DFT results

F on O's site next to interstitial H in monoclinic HfO2 (P21/c) (on the O site with 4 Hf neighbours at a mean 2.20 Å, net spin 1 μB at charge -1 and 0 μB at charge -2, in a metastable form at charge -1) was studied in DFT-HSE06 (remark: it has rearranged away from the named sites; one charge is never the lowest (negative U); such energies were too low in their lab check), where its vertical optical ionization energy, electron to the conduction band, initial charge state -2 equals 1.44 eV.

Within DFT-HSE06, the Re_{Si} defect in low quartz (SiO2) (μ_tot(q = -1) = 4 μB, μ_tot(q = -2) = 3 μB, q = -2 in a metastable atomic configuration) (remark: the spin is unsure; such energies were too low in their lab check) is found to have a vertical optical ionization energy, electron to the conduction band, initial charge state -2 of 3.41 eV and a vertical emission energy for radiative capture of a hole by the defect in charge state -2 of 4.41 eV.

Within DD-r2SCAN, a nearest-neighbor Sn_{In}–Vac_{O} pair in monoclinic InGaZnO4 (P2/m) (ordered cation sublattice, In site [6 O, avg. 2.19 Å] and O site [1 Ga + 3 In, avg. 2.15 Å], net moment 0 μB (charge +3) and 1 μB (charge +2), charge +2 in a metastable configuration) (remark: one charge is never the lowest (negative U); the pair isn't bound at some charges; such values missed their lab check) is found to have a vertical optical ionization energy, electron to the conduction band, initial charge state +2 of 2.32 eV and a vertical emission energy for radiative capture of a hole by the defect in charge state +2 of 1.77 eV.

Within DD-r2SCAN, the Re_{Si} defect in β-Si3N4 (total magnetic moment 2 μB for q = -5 and 1 μB for q = -6) (remark: an unsure charge correction; such values missed their lab check) is found to have a vertical optical ionization energy, electron to the conduction band, initial charge state -6 of 1.50 eV and a vertical emission energy for radiative capture of a hole by the defect in charge state -6 of 5.45 eV.